First-principles data

r2SCAN meta-GGA gives Sr2Ag3Zn2 (space group C2/m) a n(Ag 4d) per atom summed over filled states of 9.9, an occupied Ag 4d band centre relative to EF of -4.99 eV, a n(Zn 3d) per atom summed over filled states of 10 and an occupied Zn 3d band centre relative to EF of -7.56 eV.

r2SCAN+rVV10 gives Na2CuNbS4 (space group P-42m) an EFG tensor eigenvalue Vzz for Na of -1.08 ×10²¹ V/m², an asymmetry parameter of the electric field gradient at Na of 0.27, an absolute value of the nuclear quadrupole coupling constant of sodium of 2.71 MHz, a highest-frequency Na NQR line of 1.37 MHz, an EFG tensor eigenvalue Vzz for Cu of -1.30 ×10²¹ V/m² and an asymmetry parameter of the electric field gradient at Cu of 0.00.

r2SCAN meta-GGA predicts that HfPd2 (space group I4/mmm) has an E_f of -0.82 eV atom⁻¹.

r2SCAN meta-GGA predicts that TaNb2Au (space group Cmmm) has a reflectance at 450 nm of 56 %, a reflectance at 550 nm of 59 %, a reflectance at 633 nm of 65 % and a reflectance at 650 nm of 67 %.

r2SCAN+rVV10 gives Ba2AuP (space group R3m) an electron eff. mass (ab plane) of 0.43 m_0 and an electron effective mass along [001] of 0.60 m_0.

r2SCAN meta-GGA predicts that NiCo2PdTe6 (space group R3) has a magnetic moment of 0.17 μB/atom.

r2SCAN+rVV10 gives MnAl2Te4 (space group P-42m) a ratio of bulk to shear moduli (K/G) of 2.05, a longitudinal sound velocity vL of 3.58 km/s, a transverse elastic wave velocity vt of 1.95 km/s, an average sound velocity of 2.17 km/s, a characteristic Debye temperature Θ of 205 K and a glass limit of κ_lat of 0.42 W m-1 K-1.

r2SCAN+rVV10 gives NdSI (space group R-3m) an E(VB) − E(VB−1) of 0.52 eV.

r2SCAN meta-GGA gives MnIr5Ga4 (space group P4/mmm) a ħω_p of 3.77 eV, a r.m.s. Fermi speed of 6.69 ×10⁵ m/s, a product of resistivity and mean free path of 26.0 ×10⁻¹⁶ Ω m², a smallest intraband plasma frequency of 1.34 eV, a plasma frequency along the direction where it is highest of 4.52 eV and a best-axis ρλ of 18.2 ×10⁻¹⁶ Ω m².

HSE06 hybrid DFT gives MoO2Cl2 (space group Pmm2) a calculated smallest valence-to-conduction band separation at the same k-point of 2.37 eV and a calculated Eg (with SOC) of 2.33 eV.

r2SCAN meta-GGA gives Mg3NiPt2In3 (space group P-62m) a real permittivity ε′ at 633 nm of -14 and an ε2 at 633 nm of 18.

r2SCAN meta-GGA predicts that Hf3In5 (space group Cmmm) has an electronic density of states N(EF) with SO coupling of 0.45 per eV per atom.

r2SCAN meta-GGA gives LaCo2Ga2B (space group P4/mmm) a magnetic moment of 0.30 μB/atom.

r2SCAN meta-GGA predicts that Pd14CuAu (space group Amm2) has a minimum Pd–Pd interatomic distance of 2.72 Å, a distance between the nearest palladium and copper atoms of 2.73 Å and a distance between the nearest copper and gold atoms of 2.75 Å.

r2SCAN+rVV10 predicts that Na3BaAs2 (space group Immm) has an EFG tensor eigenvalue Vzz for Ba of 13.5 ×10²¹ V/m², an asymmetry parameter of the electric field gradient at Ba of 0.45, an absolute value of the nuclear quadrupole coupling constant of barium of 76.9 MHz and a highest-frequency Ba NQR line of 39.7 MHz.

r2SCAN+rVV10 predicts that Sn3Sb2As (space group I4/mmm) has a volume-specific absorption cross-section σ_abs/V of a small sphere in H₂O (400–700 nm) of 6.1 μm²/μm³ and a volume-specific absorption cross-section σ_abs/V of a small sphere in H₂O (700–1350 nm) of 2.1 μm²/μm³.